InGaZnO4 [P2/m], complex formed by aluminum at the gallium position and nitrogen at the oxygen position, row-type Ga/Zn arrangement, net charge +2, symmetry strictly C1 but almost Cs
functional: r²SCAN
remark: the defect has a further local mode, which wasn't calculated
N–O bond length at the defect: 1.399 Å
⟨d(Al–O)⟩ over 3 O neighbors of the defect Al: 1.779 Å
net spin magnetic moment: 1 Bohr magnetons